DFT results

Formula, Symmetry, Theory, Result
RhCuGa2, "Cmme, #67", DFT (r2SCAN), nearest neighbours (Rh–Ga) 2.53 Å; nearest neighbours (Cu–Cu) 2.55 Å; nearest neighbours (Ga–Ga) 2.55 Å
KNaCe2Br8, "P2/m, #10", hybrid DFT (HSE06), computed band gap 4.66 eV
C2H8AsNO6, "P21/c, #14", r²SCAN+rVV10, hole mass (along b) 10 m_e; hole mass (at 18° from [10−1]) 21 m_e; hole mass (at 24° from [101]) 25 m_e
La2PdPt3In2, "P3m1, #156", DFT (r2SCAN), "electrons per atom (filled shells, Pt 5d) 9.0; band centre from the Fermi level (filled shells, Pt 5d) -3.18 eV; electrons per atom (filled shells, In 5s) 1.2; band centre from the Fermi level (filled shells, In 5s) -6.17 eV; electrons per atom (filled shells, In 5p) 2.0; band centre from the Fermi level (filled shells, In 5p) -3.22 eV"